## Zr-Fe-Co compound Zr3Fe2Co (P4/mmm)
SevenNet-l3i5 (machine-learned potential) results
shear modulus (Hill average): 32.23 GPa
Young's modulus (Hill average): 90.24 GPa
elastic constant C11: 209.9 GPa
elastic constant C12: 120.3 GPa
elastic constant C13: 119.1 GPa
elastic constant C33: 214.4 GPa

## Mg-Pd-Al compound MgPd5Al4 (P4/mmm)
PET-OMAD-S (machine-learned potential) results
lowest optical phonon at the zone centre (negative if imaginary): 59.16 cm⁻¹

## zinc-blende MgSe (F-43m), +3% biaxial strain in the (001) plane
HSE results
theoretical smallest direct gap: 3.426 eV
median energy of the optical transitions: 7.282 eV
energy relative to the unstrained cell: 6.329 meV/atom
mean in-plane stress, positive in tension: 1.258 GPa
expt.: unstrained MgSe (zinc blende, F-43m): band gap 4.05 eV (300 K)

## C14H12N2Se4 (P-1)
DFT-LDA results
density of states within about 0.4 eV of the Fermi level: 0.108 states/eV per atom

## D022 niobium trialuminide (I4/mmm)
TM results
density of states within about 0.2 eV of the Fermi level: 0.155 states/eV per atom
mean Fermi velocity: 2.927 10⁵ m/s

## NaBe4As2P (C2/m)
GGA-PBEsol results
remark: doubtful: it relaxed to a cell whose proportions differ from the given one's by over 8%
formation energy: -0.24 eV/atom

## covellite CuS (P63/mmc)
r²SCAN results
density of states within about 0.4 eV of the Fermi level: 0.320 states/eV per atom

## Sn2Cd3S2Se3 (R3m)
r²SCAN results
density of states within about 0.2 eV of the Fermi level: 0.041 states/eV per atom